DFT-r2SCAN run on InBiS2 [C2/m], (010) surface, 7.4 Å film finished: mean distance to the nearest neighbour = 2.582 Å, distance between the film's outermost nuclei = 6.048 Å, shortest distance between two atoms = 2.476 Å